Li2TlI2Cl (I-42m) was studied in MACE-MPA-0 (machine-learned potential) (remark: doubtful: the cell and its end members may not have kept one structure), where its Li2TlI3–Li2TlCl3 mixing energy (P-4m2 endmembers as reference) equals 26.05 meV per atom.